{"formula": "Ni substituting for Ti at the (113) twin boundary in C54 TiSi2", "case": "2.79 solute atoms per nm², with a the shortest axis and c the longest", "xc": "r2SCAN", "remark": "the solute changed the boundary's structure", "nearest-neighbour Ni–Si spacing (minimum) [Å]": 2.29, "net atomic charge of the Ni solute from Bader analysis [e]": -0.63, "change in grain boundary normal expansion with respect to the clean boundary [Å]": -0.10}